DFT results

compound & symmetry & functional & remark & BaIBr–SrIBr mixing energy (Pnma endmembers as reference) [meV/atom] \\
\hline
BaSrI2Br2 & Pmn21 & rev-vdW-DF2 & doubtful: it includes the strain energy of another functional's geometry & 5.315 \\